With r2SCAN+U, we obtain for Li₄FeSbTe₂O₁₂ [#1] a hole mass 7° off [110] of 2.6 m_0 and a hole mass 10° off [11̄0] of 16 m_0.

With r²SCAN, we obtain for MgZrAu₂Zn₂ [#164] a rigidity modulus of 40.6 GPa, a modulus of elasticity of 107 GPa, a Poisson's coefficient ν of 0.32, a theoretical density of 10.1 g/cm3, a bulk modulus of elasticity of 95.9 GPa and a universal anisotropy index A^U of 0.64.